Computed values

compound	space group	case	theory	remark	result
TiCu2Al	Fm-3m	-	HISS	-	mean density of states in a window of roughly ±0.2 eV centred on E_F 0.310 states/eV per atom; avg. Fermi velocity v_F 7.012 10⁵ m/s
Cu4SrBa	P6/mmm	-	PET-OMat-S (machine-learned potential)	without LO-TO splitting	highest phonon wavenumber at q = 0 (without LO–TO splitting) 166 cm-1
Y3NO3	R-3m	-	DFT-PBEsol	-	compression modulus 142 GPa
AuIn3P4	I-42m	-	PET-OMAD-S (machine-learned potential)	doubtful: the cell is unstable against strain in DFT	compression modulus 70 GPa
MgRhCu2	I-4m2	-	PBEsol+DMFT	-	maximum long-time d-shell magnetic moment in the paramagnetic phase 0.073 Bohr magnetons; instantaneous d-shell moment (maximum over sites) 1.008 Bohr magnetons; mass enhancement m*/m 1.095
InAgZr	P63/mmc	-	DFT-r2SCAN	-	density ρ 8.505 g cm⁻³; average nearest-neighbour interatomic distance 2.873 Å; a-axis lattice constant 4.757 Å; lattice constant c 6.255 Å; mean bond length between the Ag site and its 7 nearest neighbours 2.974 Å
Nb3TiTa2	R-3m	at the lattice parameters of Ta2Nb3V	DFT-HSE06	-	mean density of states in a window of roughly ±0.2 eV centred on E_F 1.018 states/eV per atom
GaScN2	P4/nmm	at the lattice parameters of ScInN2	M06-SX	-	theoretical direct band gap 2.188 eV
Pt5AlP	P4/mmm	-	DFT-r2SCAN	without LO-TO splitting	highest phonon wavenumber at q = 0 (without LO–TO splitting) 352 cm-1
MgTiRhTl	F-43m	-	DFT (LDA)	-	compression modulus 140 GPa
In5As2Sb3	I-4m2	-	PET-OMAD-S (machine-learned potential)	-	enthalpy of formation -0.1 eV/atom
YHg	Pm-3m	-	DFT (LDA)	-	mean density of states in a window of roughly ±0.2 eV centred on E_F 1.223 states/eV per atom; avg. Fermi velocity v_F 3.115 10⁵ m/s; shear modulus (VRH average) 26.33 GPa; aggregate Young's modulus Y (VRH) 71.28 GPa; elastic tensor component C11 100.3 GPa; elastic tensor component C12 71.53 GPa
hcp Cd	-	-	N12	doubtful: the k-mesh, or the interpolation on it, may be too coarse	mean density of states in a window of roughly ±0.2 eV centred on E_F 0.244 states/eV per atom; avg. Fermi velocity v_F 13.35 10⁵ m/s
SnZrScN	P-3m1	-	r2SCAN+SOC	-	enthalpy of formation -1.3 eV/atom
Mg2C	Fm-3m	(110) in-plane biaxial strain of +0.75%	DFT-r2SCAN	-	min. optical phonon freq. at Γ (imag. as negative) 371.0 cm-1; mean clamped-ion dielectric constant 7.848; isotropically averaged refractive index n(λ → ∞) 2.801
ZnAgCuSiSe4	I-4	-	DFT-HSE06	-	density ρ 5.255 g cm⁻³; average nearest-neighbour interatomic distance 2.383 Å; a-axis lattice constant 5.602 Å; lattice constant c 11.70 Å; average bond length from Cu to its 4 closest atoms 2.442 Å; average bond length from Ag to its 4 closest atoms 2.617 Å